According to HSE06 (partly with r2SCAN force constants) + T-matrix, a Ga_C center in 3C-SiC (q = +2, 3 unpaired spins) (remark: not checked against measurements; the defect's scattering is probably a little low; a weak resonance can come from the cell's size; leaves out scattering by the defect's spin or reorientation; from a small supercell, whose images affect the defect strongly) has a resonance frequency for phonon scattering of 4.1 THz. According to DD-PBE0, the nitrogen-on-oxygen substitutional defect in InGaZnO4 (amorphous, low density, 5.24 g/cm³) (Fermi energy at the conduction band edge, ½N2 and ½O2 reference states, O site formerly bound to Ga (1.83 Å), Zn (1.98 Å), In (2.05 Å)) (remark: a learned potential made the glass; not checked against measurements, and a related check on crystals missed; a single hole may be bound too weakly; one site in one model) has a ΔEf (charge 0) of 4.60 eV. At the r2SCAN+rVV10 level, the reaction AlCl3(g) → AlCl2* + Cl* (dissociative adsorption) at two bonded surface atoms (bare Si and bare Si) on otherwise H-covered Si(110) (1.25 nm² cell) shows a zero-point vibrational contribution to the energy of reaction, with the separated reactants as the zero of energy and the product as the final state of 0.04 eV. At the r2SCAN-D4/SMD//B3LYP-D4 level, aqueous-phase Si–N bond cleavage by H2O in the silicon nitride model cluster Si(NH2)2F-NHSiH3 (in neat water with 3 additional explicit waters, associative route) (remark: this method missed its lab check) shows a free energy of adduct intermediate IM3 with respect to the isolated reactants at 25 °C of 10.6 kJ mol⁻¹, a Gibbs free energy change from the separated reactants to the fourth intermediate (an adduct) at 25 °C of -4.7 kJ mol⁻¹ and a Gibbs free energy change from the separated reactants to the product complex at 25 °C of -67.1 kJ mol⁻¹. At the HSEsol level, the N_O–N_O complex in ZnO (lowest-energy configuration for each charge state) (remark: the pair may not be bound; its two charges lie on unlike sites or axes; not checked against measurements) shows a (−/2−) thermodynamic transition level above the valence band edge of 2.28 eV, a pressure dependence of the (-1/-2) level above EV, d(ET − EV)/dP of 9 meV/GPa and a pressure derivative of the (-1/-2) level depth below the conduction-band minimum of 6 meV/GPa. According to HSE06 + Boltzmann transport with a constant relaxation time, CsCl-type LaAg (space group Pm-3m) (r2SCAN structure) (remark: the same calculation in r2SCAN missed its lab check on Hall coefficients for a constant mean free path; the lattice has imaginary phonons at 295 K in one or more functionals) has a 295 K ordinary Hall coeff. (low field, − for electrons, + for holes) of 1.44 ×10⁻¹⁰ m³/C. According to GGA-PBEsol, a Pt_Si center in MoSi2 (space group I4/mmm) (remark: not checked against measurements) has a relative formation energy of Pt (most stable site = 0) under extreme Mo-rich conditions, at which a native defect forms at no energy cost of 0.00 eV, a relative formation energy of Pt (most stable site = 0) under extreme Si-rich conditions, at which a native defect forms at no energy cost of 5.15 eV and a relative formation energy of Pt (most stable site = 0) at chemical potentials midway between the two limits of 0.83 eV. At the harmonic transition-state theory on rev-vdW-DF2 level, the splitting of surface-bound N2H4 into surface-bound NH2NH and H on the ruthenium (0001) surface already carrying 1.9 cyclopentadienyl ligands per square nanometer (supercell area of 1.59 nm²) (remark: this method missed its lab check on clean surfaces' barriers; any barrier to entering the layer is left out) shows a log10(reaction probability per collision from the gas) at 300 °C, site blocking by the layer ignored of 0.0. At the r2SCAN+rVV10 level, the reaction O-H* + Ru(tmm)(CO)3 → O-Ru(CO)3(tmm·H)* (Ru(tmm)(CO)3 = tricarbonyl(trimethylenemethane)ruthenium) at a full inhibitor layer of butanal (bound by butanal + H* → C4H9O*; 3.0 per nm²) on hydroxylated (-111) surface of monoclinic ZrO2, with 4.5 bridging OH groups per nm² (surface cell area 1.33 nm²) (remark: not checked against measurements; from a constrained structure, not a true saddle; the true top may be higher) shows a saddle-point energy relative to the isolated reactants of 1.01 eV, a ΔE‡ (from the adsorbed state) of 1.60 eV and a shift of the transition-state energy by the inhibitor, inhibited less uninhibited surface, each at its best site of 0.78 eV. According to r2SCAN-D4//ωB97X-D3(BJ), the gas-phase dissociation Hacnac → acnac + H (parent molecule: 4-methylamino-3-penten-2-one, acnac: the neutral radical of the 4-methylamino-3-penten-2-onato ligand) (remark: not checked against measurements) has a bond dissociation energy (BDE) at 0 K of 3.96 eV. According to HSE06 (relaxed in HSE06), V_O defect in amorphous In-Zn oxide, In/Zn = 1/2 (156-atom cell, configuration 3) (remark: a learned potential made the glass; not checked against measurements) has a macroscopic migration barrier, highest saddle on the easiest long-range path minus deepest-site energy, q = +2 of 1.32 eV. At the r2SCAN+rVV10 level, the reaction Al-N + H2 → Al-H + H-N of one molecule with one Al-N bond in non-crystalline AlN (site-averaged over 3 representative bonds) (remark: this method missed its lab check on reaction energies; a learned potential made the glass; the search is unsure in glasses with a metal; many such bonds gave no path; at some sites the attacked bond doesn't fully break; at some sites it includes a lasting rearrangement of the glass) shows an energy of reaction from the separated gas molecule and glass, negative when energetically favored of 1.02 eV. At the r2SCAN-D4//ωB97X-D3(BJ) level, the gas-phase dissociation Zn(NEt2)2 → Zn(NEt2) + NEt2 (remark: not checked against measurements) shows a bond dissociation energy (BDE) at 0 K of 2.93 eV. According to r2SCAN meta-GGA, BaRu2P2 (space group I4/mmm) (r2SCAN structure) has an a-axis ρ₀λ figure of merit in the constant-mean-free-path approximation of 20.2 ×10⁻¹⁶ Ω m², a ρ₀λ product along c (constant mean free path approximation) of 35.0 ×10⁻¹⁶ Ω m² and a ρ0λ from the directionally averaged conductivity in the constant-mean-free-path approximation of 23.5 ×10⁻¹⁶ Ω m². According to r2SCAN-D4//ωB97X-D3(BJ), the reaction CuF(NH2)(g) + e⁻ → Cu(NH2)⁻(g) + F(g) (remark: not checked against measurements; the double hybrid and the other functionals disagree) has a minimum energy thermochemically required for the reaction at 0 K of 3.86 eV. At the r2SCAN ΔSCF level, an In atom (with a share of the trapped electrons; neighbours O at 2.09, 2.10, 2.19 and 2.21 Å; nearest metal Ga at 2.97 Å; 1.91 Å from the defect) at an O vacancy (charge 0; the missing O was bonded to 2 In and 1 Ga; nearest metals Ga at 1.7 Å, In at 1.9 Å, In at 2.0 Å, Ga at 3.7 Å and In at 3.7 Å) in amorphous indium gallium oxide with an atomic In:Ga ratio of 1:1 (remark: not checked against measurements; a learned potential made the glass; the structure isn't a minimum in HSE06) shows an In 3d binding energy relative to the average for indium in the defect-free film of -0.03 eV. According to r2SCAN+rVV10, a short-circuited W(110)/Hf0.5Zr0.5O2(001)/W(110) capacitor with a polar Pca2_1 film (tFE = 10 cation layers, cation-ordered, W (bcc) strained to the FE, abrupt interfaces, single domain, P referenced to Fm-3m fluorite) (remark: not checked against measurements) has a polarisation perpendicular to the film for its central atomic structure at E = 0, relative to Fm-3m fluorite of 57.6 μC cm⁻², a D at the film center of 58.4 μC cm⁻², a relative change in out-of-plane lattice spacing from bulk to film center at the same in-plane lattice of -0.1 % and an average out-of-plane polar cation–anion displacement in the bulk of 0.29 Å. At the HSE06 (partly with r2SCAN force constants) + T-matrix and Boltzmann transport level, a Co_Ga center in GaAs (-1 charge state with 3 unpaired e⁻, excluding scattering by free carriers) (remark: the same calculation in r2SCAN missed its lab check on dopants that give free carriers; the defect's scattering is probably a little low; leaves out scattering by the defect's spin or reorientation; the change in the bonds probably reaches beyond the atoms calculated) shows a κ_lat(300 K) at a defect concentration of 1×10¹⁷ cm⁻³ of 46.2 W/m-K, a lattice thermal conductivity (LTC) with 1 × 10^18 defects/cm^3 at T = 300 K of 46.1 W/m-K, a phonon thermal conductivity at 300 K and a defect density of 1 × 10¹⁹ cm⁻³ of 45.5 W/m-K, a lattice thermal conductivity (LTC) with 1 × 10^20 defects/cm^3 at T = 300 K of 40.5 W/m-K and a lattice thermal conductivity at 300 K for a defect concentration of 1 × 10²¹ cm⁻³ of 24.0 W/m-K. At the B2GP-PLYP-D3(BJ)//ωB97X-D3(BJ) level, the gas-phase dissociative electron attachment e⁻ + CClBrI → CClBr⁻ + I (remark: not checked against measurements) shows a minimum energy thermochemically required for the reaction at 0 K of -0.04 eV. At the r2SCAN meta-GGA level, Co on Al's site in Al3Zr (space group I4/mmm) (the 4d Al site, D023 structure) (remark: it's magnetic in only some functionals) shows a point-defect relaxation volume from a 200-site supercell calculation of -3.5 Å³, a shortest defect–Al distance of 2.77 Å, a Q_Bader(Co), defect atom of -0.83 e and an on-site magnetic moment of the Co point defect, component along the net moment of the supercell of 1.70 Bohr magnetons. At the ωB97M-V//PBE0-D3(BJ) level, the gas-phase reaction Rh(hfac)(cod) + H2 → RhH(cod) + Hhfac (cod: 1,5-cyclooctadiene, hfac: hexafluoroacetylacetonato) (remark: not checked against measurements; the saddle lies below the separated products; oxidative addition wasn't searched) shows an enthalpy of activation at 298 K (one step, relative to separated reactants) of 111.8 kJ mol⁻¹, a one-step free-energy barrier at T = 298 K and p = 1 bar, measured from the isolated reactants of 143 kJ mol⁻¹, a one-step free-energy barrier at T = 500 K and p = 1 bar, measured from the isolated reactants of 166 kJ mol⁻¹ and a one-step free-energy barrier at T = 700 K and p = 1 bar, measured from the isolated reactants of 191 kJ mol⁻¹. According to HISS, a C vacancy near the interface of SiO2 on the polar faces of 4H-SiC (3.1 Å into the 4H-SiC from interface 2, the C face, (000-1), of 4H-SiC against SiO2, at a site bonded to 4 Si, Fermi level at the VBM of 4H-SiC, against graphite) (remark: one site in one model; not checked against measurements) has a ΔEf, charge state +2 of 1.45 eV, a ΔEf, charge state +1 of 3.07 eV, a ΔEf, charge state -1 of 7.84 eV and a ΔEf, charge state -2 of 11.09 eV. According to r2SCAN + Boltzmann transport with a constant mean free path, HfCuGa (space group P6_3/mmc) (r2SCAN-relaxed structure) (remark: not checked against measurements; the lattice has imaginary phonons at 295 K in one or more functionals) has a transverse orbital magnetoresistance ratio averaged over three axes for field times mean free path of 100 T nm of 1.7 %, a transverse orbital magnetoresistance ratio averaged over three axes for field times mean free path of 1000 T nm of 36 %, an orbital Δρ∥/ρ0 averaged over three axes at Bℓ = 100 T·nm of 1.0 % and an orbital Δρ∥/ρ0 averaged over three axes at Bℓ = 1000 T·nm of 17 %. According to r2SCAN meta-GGA, F on O's site next to interstitial F in α-quartz SiO2 (space group P3221) (charge 0, C1 symmetry, local vibrational mode: the 2nd highest of 2, in a phonon gap) (remark: its lab check passed, but had no case like this; may lie within the host's longitudinal optical band) has a harmonic frequency shift on substituting ³⁰Si for ²⁸Si at a neighboring site 1.59 Å from the defect F atom of -11.4 cm^-1. According to LAK on r2SCAN geometries, an O atom (bonded to 1 Ga and 2 Zn at 1.82 to 1.98 Å) in non-crystalline In–Ga–Zn oxide with [In]:[Ga]:[Zn] = 4:2:3 (pristine structure from quench run 5) (remark: such values missed their lab check; a learned potential made the glass) has a ¹⁷O quadrupolar coupling constant C_Q of 5.78 MHz. At the r2SCAN meta-GGA level, an In atom (with a share of the trapped electrons; neighbours O at 2.03, 2.10 and 2.16 Å; nearest metal Zn at 2.67 Å; 1.83 Å from the defect) at an O vacancy (charge 0; the missing O was bonded to 3 In and 1 Zn; nearest metals Zn at 1.7 Å, In at 1.8 Å, In at 2.2 Å, In at 2.6 Å and Zn at 3.5 Å) in non-crystalline In–Ga–Zn oxide with [In]:[Ga]:[Zn] = 2:1:1 (remark: such values missed their lab check, which had only other elements; a learned potential made the glass) shows a C_Q (e²qQ/h) of ¹¹⁵In of -220 MHz and an EFG asymmetry parameter η of 0.43. At the HSE06 hybrid DFT level, As on N's site in beta-Si3N4 (space group P63/m) (charge -3, spin 1/2, on the N site with 3 Si at a mean 1.74 Å, about C1 symmetry, nucleus: Si with 3 N at 1.78 to 1.84 Å and 1 As at 2.33 Å, 2.33 Å from the atom with the most spin) (remark: this charge is never the stable one; the isotropic part lacks core polarization) shows a weakest principal silicon-29 hyperfine coupling of -218 MHz, a ²⁹Si hyperfine parameter A2 (principal values ordered by magnitude) of -225 MHz and a largest-magnitude principal component of A(²⁹Si) of -275 MHz. According to ωB97M-V//ωB97X-D3(BJ), a ligand-exchange intermediate for NbF5(g) + TiCl4(g) → NbClF4(g) + TiCl3F(g) (spin singlet, original and newly formed bonds coexisting) (remark: not checked against measurements) has a ΔH(298 K) relative to separated reactants of -36.4 kJ mol⁻¹. According to r2SCAN-D4//ωB97X-D3(BJ), the gas-phase dissociation MnMe(CO)4 → MnMe(CO)3 + CO (remark: not checked against measurements; a ground state's spin is unsure) has a bond dissociation energy (BDE) at 0 K of 1.59 eV. At the PBEsol (partly with r2SCAN force constants) + T-matrix level, a Fe_i center in MgO (q = +2, 4 unpaired spins) (remark: not checked against measurements; the defect's scattering is probably a little low; a weak resonance can come from the cell's size; leaves out scattering by the defect's spin or reorientation) shows a resonance frequency for phonon scattering of 1.9 THz. According to transition-state theory on PBE0-D3(BJ), the gas-phase reaction Ge(iPr)Cl3 → GeHCl3 + propene (remark: not checked against measurements) has a log10 k∞ (s⁻¹) at 200 °C of -25.9, a log10 k∞ (s⁻¹) at 300 °C of -19.1 and a log10 k∞ (s⁻¹) at 400 °C of -14.2. At the HSE06 on r2SCAN+rVV10 geometries level, wurtzite ZnO with Mg on 33.3% of the cation sites ((0001) film at +2% biaxial strain, one quasi-random Zn32Mg16O48 cell) (remark: this method missed its lab check) shows a calculated band gap (counting any defect levels) of 3.30 eV.